DFT results

r²SCAN + T-matrix and Boltzmann transport gives As on In's site in ZnInGaO4 (R3m) (ordered model, neutral, 1e20 defects/cm³, averaged over directions) (remark: this method missed its lab check; the real, disordered material conducts heat much less well; probably a little high, from the phonon mesh) a reduction of the lattice thermal conductivity at 300 K of 16 % and an added thermal resistivity at 300 K of 7.8 m K/kW.

HSE06 on r²SCAN+rVV10 geometries predicts that B-substituted wurtzite AlN (4.17% cation-site substitution) ((0001) film, equibiaxial strain +3%, one SQS realization (Al46B2N48), lowest unconstrained path found for polarization switching in 48 f.u.) (remark: not checked against measurements) has a switching barrier of 72.6 meV per formula unit.

optB88-vdW//r²SCAN+rVV10 predicts that the reaction RuCpEt(CO)2 → Ru(C5H5)Et(CO)* + CO* (RuCpEt(CO)2 = dicarbonyl(cyclopentadienyl)(ethyl)ruthenium) at a full inhibitor layer of bis(dimethylamino)dimethylsilane (bound by SiMe2(NMe2)2 → SiC6H17N2* + ½ H2; 1.9 per nm²) on bare Ru(0001) surface (A = 1.57 nm² per cell) (remark: not checked against measurements; an unconfirmed saddle; the inhibitors move aside, over an unknown barrier) has a transition-state energy (relative to the separated reactants) of 0.71 eV, an activation barrier (from the adsorbed state) of 1.48 eV and a shift of the transition-state energy by the inhibitor (inhibited less uninhibited surface, each at its best site) of 3.27 eV.

ωB97M-V/SMD//B3LYP-D4 with no outer waters gives the aqueous conversion of [NbO(H2PO4)(OH)2(H2O)2] (distorted octahedral, singlet, ligand bound by 1 phosphoryl O, protonated at phosphoryl O ×2) to [NbO(H2PO4)(OH)2(H2O)] (octahedral, singlet, ligand bound by 2 phosphoryl O, protonated at phosphoryl O ×2) (balanced by liquid water; ligand, in any protonation state: phosphate) (remark: not checked against measurements) a standard Gibbs energy change at 25 °C of 13.1 kJ/mol.

DFT (PBEsol) gives interstitial C at the asymmetric 104° grain boundary (2 -3 5)/(-1 0 -1) in MnP-type NiSi (site ranked 3 of 147 from the most stable by a learned potential, 0.79 solute atoms per nm²) (remark: not checked against measurements; may depend on the cell's size) a segregation energy from its most stable site in bulk NiSi (negative if bound) of -1.58 eV.

LAK on r²SCAN geometries gives an O atom (of a hydroxyl; neighbours Zn at 2.06 Å (which has 4 O), In at 2.24 Å (6 O), In at 2.30 Å (6 O); H at 0.972 Å; 0.97 Å from the defect) at interstitial H (charge -1; as a hydroxyl; nearest metals Zn at 2.5 Å, In at 2.6 Å, In at 2.7 Å, In at 3.4 Å and In at 3.6 Å) in a-InGaZnO (In:Ga:Zn = 10:1:1) (remark: such values missed their lab check; a learned potential made the glass; it may ionize in a larger cell; metals trap two of the electrons, and in HSE06 such forms are almost never as stable as charge +1; includes a lasting rearrangement of the glass) a quadrupole coupling C_Q of ¹⁷O of -6.66 MHz and a field-gradient asymmetry η of 0.26.

r²SCAN+rVV10 predicts that the TiN(100)-supported Sn_3 cluster (bare support) (lowest-energy isomer identified, without surface reaction) (remark: this method missed its lab check) has a binding energy per atom against isolated adatoms (positive if bound) of 0.19 eV, an energy to detach one atom as an isolated adatom of 0.18 eV and a binding energy per atom against free atoms (positive if bound) of 3.20 eV.

LAK with a full core hole on r²SCAN geometries gives an O atom (neighbours Zn at 1.93 Å (which has 4 O), Zn at 1.98 Å (4 O), Zn at 2.05 Å (4 O), In at 2.22 Å (6 O); 2.14 Å from the defect) at an O vacancy (charge +2; the missing O was bonded to 3 In and 1 Zn; nearest metals Zn at 1.7 Å, In at 2.6 Å, In at 2.7 Å, In at 2.8 Å and Zn at 3.2 Å) in a-InZnO (In:Zn = 1:3) (remark: such values missed their lab check; a learned potential made the glass; includes a lasting rearrangement of the glass) a shift of the onset of the O K-edge absorption (relative to the same atom without the defect) of -0.29 eV and a shift of the centroid of the O K-edge absorption (relative to the same atom without the defect) of 0.30 eV.

r²SCAN+rVV10 predicts that the reaction C2H3O2* + H2O → AcOH + OH* at a full inhibitor layer of acetic acid (bound by AcOH + NH2* → C2H3O2* + NH3; 4.3 per nm²) on amorphous Si3N4 with 4.3 NH2 and 4.3 NH per nm² (1.16 nm² cell) (remark: one patch of a glass that a learned potential made; the saddle covers only part of the step; the slab has a lower form; the top comes before the co-reactant splits) has a H-O distance at the transition state (a bond that the reaction forms) of 1.64 Å, a O-Si distance at the transition state (a bond that the reaction forms) of 2.34 Å, a O-H distance at the transition state (a bond that the reaction breaks) of 0.99 Å, a O-Si distance at the transition state (a bond that the reaction breaks) of 1.71 Å, a lower bound on the transition state's imaginary frequency of 116 cm-1 and a zero-point correction to the transition-state energy (relative to the separated reactants) of 0.12 eV.

transition-state theory on r²SCAN+rVV10 gives one triplet O2 molecule in hydrogenated amorphous carbon (a-C:H) with 36% H (modelled as C96H54) (at one cell's bottleneck, in a ring of 17 C atoms, centred 1.63 Å from the nearest atom of the undisturbed glass, closest contact O to H 1.96 Å) (remark: not checked against measurements; the glass is a bond-switching model; the search can miss sites where the gas takes an electron or reacts; may hold only below about 10^5 Pa; a lower path may be missing; uncertain by an order of magnitude or more; a real film may be far more permeable) a log10 of the permeability in mol/(m s Pa) (that cell's, dilute gas, 25 °C) of -39.4.

DD-PBE0 predicts that the N_O defect in a-In-Ga-Zn-O with a cation ratio of In:Ga:Zn = 2:3:1 (on a threefold-coordinated O site with Ga (1.81, 1.87 Å) and In (2.25 Å) neighbors in the pristine host) (remark: a learned potential made the glass; not checked against measurements, and a related check on crystals missed; a single hole may be bound too weakly; one site in one model) has a transition level below conduction band (+1/0) of 1.43 eV, a transition level below conduction band (0/-1) of 1.78 eV, a transition level above valence band (+1/0) of 2.18 eV and a transition level above valence band (0/-1) of 1.83 eV.

rev-vdW-DF2 predicts that solid Ta(tBu-amd)2(NtBu)Br (molecular crystal, sp. gr. P21/c, Z_prim = 4, one ordered configuration of the disordered crystal) (remark: this method missed its lab check on differences between like compounds; this functional's sublimation energies depend on the pseudopotentials) has a static sublimation energy (no vibrations) of 149.6 kJ/mol, a sublimation enthalpy at 298 K (estimated as the static energy minus 2RT) of 144.6 kJ/mol, an energy to separate the crystal into unrelaxed molecules of 154.1 kJ/mol and an energy change of a free molecule on relaxing from its shape in the crystal of -4.6 kJ/mol.

HISS gives a nitrogen interstitial in 4H-silicon carbide (spin-polarized, total moment 1 μB at charge state +2 and 0 μB at charge state +1) (remark: such values missed their lab check) an emission width at 0 K (electron capture at charge +2) of 0.54 eV.

HSE06//r²SCAN+rVV10 predicts that the removal of one surface atom as GeHCl2(g) on initially bare Ge(100), with buckled dimers (p(2×2)), after adsorbing 6.3 HCl per nm² (1.28 nm² cell) (remark: not checked against measurements; a rebuilt layer, which a real surface needn't reach; an upper bound) has a removal energy (at the easiest site found, with any ligands taken from the surface) of 2.13 eV.

PBE0-D3(BJ)//ωB97X-D3(BJ) predicts that the gas-phase dissociative electron attachment e⁻ + GaH2(NEtMe) → GaH2 + NEtMe⁻ (remark: not checked against measurements) has a thermochemical threshold energy at 0 K of 2.76 eV.

r²SCAN-D4//ωB97X-D3(BJ) gives the H-loss channel forming Si(SiH3)⁻ in DEA to gaseous SiH3SiH (remark: not checked against measurements) a thermochemical threshold energy at 0 K of 1.11 eV.

ωB97M-V/SMD//B3LYP-D4 predicts that the F⁻-mediated aqueous-phase reaction of H2O with the silicon cluster model Si(SiH3)(OH)2-SiH3 that breaks the Si–Si bond (3 additional explicit water molecules, 1 M etchant, associative mechanism) (remark: this method missed its lab check) has a Gibbs energy barrier at 25 °C (largest rise from the reactants or any minimum reached first) of 70.6 kJ/mol, a log10 of the Eyring rate per bond in s⁻¹ (25 °C, 1 mol/L of etchant) of 0.4 and a log10 of the second-order Eyring rate constant per bond in L mol⁻¹ s⁻¹ (25 °C, dilute limit) of 0.4.

HSE06 ΔSCF on r²SCAN geometries gives an In atom (neighbours O at 2.05, 2.10, 2.17, 2.18 and 2.20 Å; nearest metal Zn at 3.00 Å; 3.73 Å from the defect) at interstitial H (charge +1; as a hydroxyl; nearest metals Zn at 2.3 Å, Zn at 2.3 Å, Zn at 2.7 Å, Zn at 2.7 Å and Ga at 2.8 Å) in a-InGaZnO (In:Ga:Zn = 2:1:3) (remark: not checked against measurements; a learned potential made the glass; without the cell's charged background, about 0.2 eV higher per unit of positive charge) a core-level In 3d binding-energy shift (relative to its element's mean in the defect-free film) of 0.02 eV.

rev-vdW-DF2 predicts that AlF2 on Al/Co-terminated CoAl(110) has a shortest bond from adsorbate Al to surface Co of 2.45 Å, a shortest bond from adsorbate Al to surface Al of 2.67 Å, a shortest bond from adsorbate F to surface Al of 1.98 Å and a longest Al-F bond length within the adsorbate of 1.79 Å.

rev-vdW-DF2 on r²SCAN+rVV10 geometries predicts that one CH4 molecule in hydrogenated amorphous Si network (H12Si108) in which 10% of the atoms are H (one cell's permeation bottleneck, inside a ring of 16 Si, center 1.46 Å from the nearest original glass atom position, tightest contact 1.82 Å from H to H) (remark: not checked against measurements; a learned potential made the glass) has a barrier to permeation (highest point of the easiest path through the glass, relative to the free gas) of 2.07 eV and a barrier to diffusion (highest point of the easiest path through the glass, relative to the lowest site) of 1.83 eV.

rev-vdW-DF2 predicts that the CH3CHC* ⟶ CH2CHC* + H* dissociation on the mixed Ru/Si-terminated (110) facet of RuSi (CsCl type) (remark: this method missed its lab check) has an activation barrier from the adsorbed reactant of 1.42 eV.

transition-state theory on r²SCAN-D4//PBE0-D3(BJ) predicts that the gas-phase reaction Ru(dmpd)2 + NH3 → Ru(dmpd)(NH2) + Hdmpd (dmpd: 2,4-dimethylpentadienyl) (remark: not checked against measurements; the saddle lies below the separated products; the barrier from the reactants' complex may be much higher) has a log10 of the rate per molecule in s⁻¹ under 100 Pa of the co-reactant (200 °C) of -6.6, a log10 of the rate per molecule in s⁻¹ under 100 Pa of the co-reactant (300 °C) of -3.6 and a log10 of the rate per molecule in s⁻¹ under 100 Pa of the co-reactant (400 °C) of -1.5.

ωB97M-V//PBE0-D3(BJ) gives the gas-phase reaction SnMe(NMe2)3 + H2O → Sn(NMe2)3(OH) + CH4 (remark: not checked against measurements) a reaction enthalpy at 298 K of -42.9 kJ/mol, a Gibbs energy of reaction at 298 K and 1 bar of -42 kJ/mol, a Gibbs energy of reaction at 500 K and 1 bar of -42 kJ/mol and a Gibbs energy of reaction at 700 K and 1 bar of -42 kJ/mol.

ωB97M-V//ωB97X-D3(BJ) predicts that gaseous WI3⁺ (cation of: tungsten triiodide) (remark: a ground state's spin is unsure) has a ground-state spin multiplicity of 3.

HSE06-D3//r²SCAN+rVV10 predicts that ZrCl4 adsorbed on bare monoclinic HfO2(001) (coverage 0.95 per nm², intact) (remark: not checked against measurements; partly dissociated, with a bond stretched by over 18%; the surface is metastable, as it has a lower form; a bond of the surface opens) has an adsorption energy (negative if bound) of -4.71 eV.

HSE06 ΔSCF on r²SCAN geometries predicts that a gold-vacancy complex in diamond cubic silicon (Fd-3m, no. 227) (charge -1, atom: Si with 4 Si at 2.34 to 2.36 Å, 3.8 Å from the defect) (remark: such values missed their lab check; one k-point can split like atoms by about 0.3 eV; the frozen core may make Si's shifts 10 to 20% too large) has a core-level Si 2p binding-energy shift (relative to the perfect crystal) of -0.41 eV.

LAK on r²SCAN geometries gives an O atom (bonded to 3 In and 1 Ga at 1.88 to 2.28 Å) in amorphous In-Ga-Zn oxide (In:Ga:Zn = 3:1:2) (defect-free, quenched sample 1) (remark: such values missed their lab check; a learned potential made the glass) a quadrupole coupling C_Q of ¹⁷O of -2.85 MHz.

r²SCAN+rVV10 gives HNMe2 adsorbed on hydroxylated bixbyite Y2O3(111), with 3.1 bridging OH per nm² (coverage 0.52 per nm², intact) a shortest bond from adsorbate N to surface Y of 2.57 Å, a shortest hydrogen bond (N-H···O, from the adsorbate's H to the acceptor) of 2.01 Å, a largest change in N-H bond length on adsorption of 0.015 Å and a largest change in C-N bond length on adsorption of 0.011 Å.

PBE0-D3(BJ)//ωB97X-D3(BJ) predicts that the gas-phase dissociation SbOF → SbO + F (remark: not checked against measurements) has a bond dissociation energy at 0 K of 4.56 eV.

r²SCAN+rVV10 on rescaled r²SCAN geometries gives a neutral lattice vacancy in vanadium (V) (Im-3m, no. 229) (remark: not checked against measurements; run without spin, though r2SCAN would give the crystal moments) a defect formation energy of 2.69 eV. Measurements on V (bcc, Im-3m) find a vacancy formation energy of 2.2 eV.

rev-vdW-DF2//r²SCAN+rVV10 predicts that phenol adsorbed on bare anatase TiO2(101) (coverage 0.86 per nm², intact) has an adsorption energy (negative if bound) of -0.98 eV.

CCSD(T)//ωB97X-D3(BJ) gives gaseous Ti(SiH3)4 (name: tetrakis(silyl)titanium) (remark: not checked against measurements) an adiabatic ionization energy (the cation is rearranged) of 5.44 eV, a vertical electron affinity of 2.57 eV, an adiabatic electron affinity of 2.93 eV and an anion vertical detachment energy of 3.17 eV.